Simulation summary

| crystal | case | theory | remark | mean adsorption energy per H atom (H taken from gaseous ½ H2, negative if exothermic) [eV] |
|---|---|---|---|---|
| a layer of atomic H on the Al/Ru-terminated RuAl(110) surface | 10.5 H atoms/nm² | r2SCAN+rVV10 on rescaled rev-vdW-DF2 geometries | the same calculation in rev-vdW-DF2 missed its lab check on pure metals; the slab may have a lower magnetic state | -0.77 |